Computed values

Task: estimate the DFT-LDA result for C2 Ga2 Ti3 V1 (space group P3m1).
Answer: formation energy -0.8 eV per atom